DFT results

[DD-PBE0 on HSE06 geometries] alpha-Al2O3 (space group R-3c), Sc-on-Al substitution, charge +1, spin 1/2, about C1 symmetry, nucleus: Al with 5 O at 1.78 to 1.97 Å, 2.4 Å from the atom with the most spin (remark: the isotropic part lacks core polarization): isotropic ²⁷Al hyperfine coupling a = -13.2 MHz, axial ²⁷Al hyperfine coupling b (A∥ = a + 2b) = 0.80 MHz